DFT results

| formula | symmetry | functional | result |
|---|---|---|---|
| La3CoIn3Si2 | P-62m, No. 189 | DFT-r2SCAN | Drude plasma energy ħΩ_p 2.01 eV; rms Fermi velocity ⟨v_F²⟩^(1/2) 3.48 ×10⁵ m/s; ρ·λ 45.0 ×10⁻¹⁶ Ω m²; smallest principal plasma frequency 1.84 eV; largest principal value of ωp 2.32 eV; ρ0λ along the best axis 33.6 ×10⁻¹⁶ Ω m² |
| VCoAl5 | P4/mmm, No. 123 | DFT-r2SCAN | imaginary part of the interband dielectric function at 0.5 eV 30; imaginary part of the interband dielectric function at 0.75 eV 32; imaginary part of the interband dielectric function at 1 eV 31; imaginary part of the interband dielectric function at 1.25 eV 29; imaginary part of the interband dielectric function at 1.5 eV 29; imaginary part of the interband dielectric function at 2 eV 19 |
| AsP | C2/m, No. 12 | r2SCAN+rVV10 | first-neighbor distance r(P–P) 2.28 Å; minimum As–P interatomic distance 2.37 Å |
| CuGa2SeS3 | P1 | DFT-r2SCAN | rigidity modulus 16.6 GPa; elastic modulus 43.7 GPa; ν 0.32; D_calc 4.23 g/cm³; B 36.0 GPa; universal anisotropy index A^U 3.2 |
| Ca(OH)2 | C2/c, No. 15 | r2SCAN + spin-orbit coupling | valence-band spin splitting 0.00 meV; spin-splitting parameter α of the valence band 0.00 eV Å; conduction-band spin splitting Δc 0.00 meV; SOC-induced spin-splitting parameter α (conduction band) 0.00 eV Å |
| Ni3Co3Se8 | R-3m | DFT-r2SCAN | Ni-3d N(EF) per eV per Ni atom 0.63; Co-3d N(EF) per eV per Co atom 0.52; Se-4p N(EF) per eV per Se atom 0.37 |
| Y2Bi2O | C2/m, No. 12 | r2SCAN+rVV10 | imaginary part of the interband dielectric function at 0.5 eV 16; imaginary part of the interband dielectric function at 0.75 eV 9.3; imaginary part of the interband dielectric function at 1 eV 7.6; imaginary part of the interband dielectric function at 1.25 eV 8.6; imaginary part of the interband dielectric function at 1.5 eV 15; imaginary part of the interband dielectric function at 2 eV 13 |
| CrPaZrO6 | P-31c, No. 163 | r2SCAN+U | Bader volume averaged over Cr sites 8.7 Å³; Bader volume averaged over Pa sites 15.7 Å³; Bader volume averaged over Zr sites 10.2 Å³; Bader volume averaged over O sites 12.9 Å³ |
| Ti10MnSb5 | I422 | DFT-r2SCAN | maximum integrated spin magnetization within an atomic sphere 3.26 μB |
| PuSnBr5 | P2_1/m, No. 11 | r2SCAN+rVV10 | net magnetization 0.26 T |
| Pd5PtAl6 | Immm, No. 71 | DFT-r2SCAN | spectral reflectance R(λ) at 450 nm 30 %; spectral reflectance R(λ) at 550 nm 34 %; spectral reflectance R(λ) at 633 nm 86 %; spectral reflectance R(λ) at 650 nm 89 % |
| Cs2Mo3As3 | P-6m2, No. 187 | r2SCAN+rVV10 | ⟨q_Bader⟩(Cs) 0.72 e; ⟨q_Bader⟩(Mo) 0.53 e; ⟨q_Bader⟩(As) -1.01 e |
| Mg2Pd5As | Pbam, No. 55 | DFT-r2SCAN | E_f -0.6 eV/atom |
| Rb3TlO2 | Pmmn, No. 59 | r2SCAN+rVV10 | occupation n_4p per Rb atom 5.9; DOS-weighted average of E − E_VBM over occupied Rb 4p states -10.87 eV; occupation n_6s per Tl atom 1.6; DOS-weighted average of E − E_VBM over occupied Tl 6s states -4.70 eV; occupation n_6p per Tl atom 1.2; DOS-weighted average of E − E_VBM over occupied Tl 6p states -1.27 eV |
| BaPt4Au8 | I4/mmm, No. 139 | DFT-r2SCAN | ⟨q_Bader⟩(Ba) 1.41 e; ⟨q_Bader⟩(Pt) -0.21 e; ⟨q_Bader⟩(Au) -0.07 e |
| CuAlTeS | I2_12_12_1, No. 24 | DFT-r2SCAN | conduction-band density-of-states effective mass 0.26 mₑ; NC (300 K) 3.3e+18 per cm³; energy of the next conduction band above the lowest one 1.46 eV; hole mass 0.90 mₑ; hole density-of-states effective mass 1.2 mₑ; effective density of states for holes at T = 300 K 3.5e+19 per cm³ |